Calculations on a vacancy of La next to interstitial H in hexagonal La2O3 [P-3m1] with r2SCAN yield a binding energy (positive if they attract) (v_La(-3) + H_i(+1) → v_La–H_i(-2)) of 1.46 eV and a binding energy (positive if they attract) (v_La(-3) + H_i(-1) → v_La–H_i(-4)) of -0.16 eV.
Calculations on the (111) surface of NbAu [Cmme] (ending in Au over Nb) with r2SCAN yield a tensile surface stress averaged over directions of 1.7 N/m.